Computed values

NH2N adsorbed on Ir(100) | rev-vdW-DF2 | shortest bond from adsorbate N to surface Ir 1.95 Å | N-N bond length within the adsorbate 1.30 Å | N-H bond length within the adsorbate 1.02 Å